## O on C's site with added H near the interface of SiO2 on the polar faces of 4H-SiC, 4.2 Å into the 4H-SiC from interface 1, the Si face, (0001), of 4H-SiC against SiO2
r²SCAN results
remark: one site in one model; a metastable level in HSE06; the same calculation in HSE06 missed its lab check
transition level above valence band of 4H-SiC (+3/+2): 0.95 eV